Calculated properties

* Be2GeSiAs4 in I-4, #82: r²SCAN+rVV10 ΔH_f -0.3 eV/atom
* BaNi2Pt6HgSi8 in P1, #1, interstitial helium atom (He_i): PBEsol change in total magnetization of the cell upon insertion of one He atom 0.00 μB
* indium(III) oxide in P-3, #147: HSE06 calculated E_g 2.4 eV; vs measured: In2O3 (Ia-3): optical gap = 3.75 eV (direct, undoped)
* AlSi2C2N in Pmn21, (100) surface: r²SCAN specific surface energy 2.9 J/m2
* LaBiO4 in P2_1, #4: r²SCAN D_calc 7.57 g/cc, E_hull (compound itself excluded from the hull) 20 meV atom⁻¹, crystal binding energy relative to isolated atoms 5.08 eV/atom
* La2Pd2Se in P-3m1, #164, neutral selenium-site vacancy (VSe): r²SCAN change in total supercell magnetisation on introducing a vacancy 0.69 μB
* Ge2TeS in P6_3mc, #186: HSE06 calculated smallest direct band-gap energy E_g,dir 1.36 eV, calculated electronic band gap E_g with SOC included 0.72 eV
* LaPdAsO in R-3m: r²SCAN net magnetization 0.0 Bohr magnetons per atom